DFT results

DFT-HSE06 run on TiNb2CN2 in P3m1, #156 finished: spin polarisation near the Fermi level = 42.19 %, VRH shear modulus G = 169.7 GPa, polycrystalline Young's modulus (Hill) = 428.9 GPa, elastic modulus C11 = 577.2 GPa, elastic modulus C12 = 179.9 GPa, elastic modulus C13 = 103.2 GPa